First-principles data

Si-O bond breaking by H3PO4(aq) plus H3O⁺(aq) in SiO2 modeled as a Si(OH)2F-OSi(OH)3 cluster, reactants plus 3 explicit H2O, preformed etchant complex conc. 1 M, associative mechanism by ωB97M-V/SMD//B3LYP-D4 (remark: this method missed its lab check) => relative free energy of the product complex (PC) at 25 °C, with the sum of the isolated reactants set to zero 36.2 kJ/mol
Si–Ge bond-breaking reaction in the etching of SiGe by aqueous OH⁻ with N(CH3)4⁺, modeled by the SiH2(OH)-GeH3 cluster, reactants plus 3 explicit H2O, preformed etchant complex conc. 1 M, associative mechanism by ωB97M-V/SMD//B3LYP-D4 (remark: this method missed its lab check) => relative free energy of the product complex (PC) at 25 °C, with the sum of the isolated reactants set to zero -101.0 kJ/mol
attack of H3PO4(aq) that breaks the Si–N bond of Si(NH2)2(OH)-NHSiH3 (a cluster representing silicon nitride), 6 additional explicit H₂O, etchant at 1 mol L⁻¹, associative reaction path by PBE0-D3(BJ)/SMD//B3LYP-D4 (remark: this method missed its lab check) => relative free energy of the product complex (PC) at 25 °C, with the sum of the isolated reactants set to zero -94.3 kJ/mol
rupture of the Si–N linkage of Si(NH2)(OH)2-NHSiH3, a molecular model of silicon nitride, by F⁻ together with NH4⁺ in aqueous medium, reactants plus 3 explicit H2O, preformed etchant complex conc. 1 M, associative mechanism by PBE0-D3(BJ)/SMD//B3LYP-D4 (remark: this method missed its lab check) => relative free energy of the product complex (PC) at 25 °C, with the sum of the isolated reactants set to zero -36.4 kJ/mol